DFT results

DFT-r2SCAN run on ScPt2Si (scandium platinum silicide) (space group Cmcm), (010) slab, 4.9 Å slab finished: density of states N(E) averaged over approximately E_F ± 0.2 eV = 0.505 states/eV per atom
BLYP run on Pt-Ni-Ga compound Pt2Ni5Ga2 (space group C2/m), (100) slab, 10.5 Å slab finished: density of states N(E) averaged over approximately E_F ± 0.2 eV = 1.310 states/eV per atom
rev-vdW-DF2 run on Hf2TiS4Se2 (space group C2/m), sheet, 1 layer finished: ΔH_f = -1.44 eV per atom
DFT-r2SCAN run on RhPtGe (rhodium platinum germanide) (space group F-43m) finished: density of states N(E) averaged over approximately E_F ± 0.4 eV = 0.338 states/eV per atom
AM05 run on Mg5ZnO6 (space group R32), B substituting for Zn, 1 in 4 (remark: doubtful: it includes the strain energy of another functional's geometry) finished: substitution energy = 1.42 eV
HSEsol run on YNiAl3 (space group Pnma), (001) surface, 5.3 Å film finished: density of states N(E) averaged over approximately E_F ± 0.2 eV = 0.437 states/eV per atom
r2SCAN+SOC run on ZnO (zinc oxide) (space group P3m1), Al substitutional on Zn (site 6 of 6), 1/18 substitution finished: substitution energy = -2.74 eV
DFT-PBEsol run on Rh-Co-Ga compound Rh3CoGa4 (space group P4/mmm), neutral vacant Rh site (14-fold site), 32-atom simulation cell finished: average displacement of first-nearest-neighbor atoms away from the defect site = -0.040 Å, maximum host-atom displacement = 0.090 Å
DFT-HSE06 run on Mg-Y-Au-Cu compound Mg3Y3Au2Cu (space group P-62m), (10-10) slab, 13.0 Å slab (remark: doubtful: it includes the strain energy of another functional's geometry) finished: surface energy γ = 1.28 J m-2
DFT-r2SCAN run on Ta2N (space group P-31m), (10-11) surface, 10.0 Å film finished: mean NN distance = 2.093 Å, z_max − z_min of the slab's atomic positions = 9.111 Å, minimum nearest-neighbour distance = 2.033 Å
DFT-r2SCAN run on CsGeBiBr6 (space group P312) finished: calculated electronic band gap = 3.07 eV
DFT-PBEsol run on Ti-Cu-Al compound TiCuAl (space group P-6m2), (11-20) slab, 10.5 Å slab finished: work function φ = 4.44 eV
DFT-r2SCAN run on Pt-Au compound PtAu3 (space group I4/mmm), (100) slab, 4.1 Å slab finished: work function φ = 5.51 eV
SevenNet-0 (machine-learned potential) run on Ag2BiO3 (silver bismuth oxide) (space group Pc) finished: bulk modulus = 92 GPa
DFT-PBEsol run on Pt-Au-Ag compound PtAu4Ag4 (space group I4/mmm), (001) slab, 8.2 Å slab finished: surface energy γ = 1.25 J m-2
BLYP run on CuPtSb (space group F-43m) (remark: doubtful: it includes the strain energy of another functional's geometry) finished: ΔH_f = -0.17 eV per atom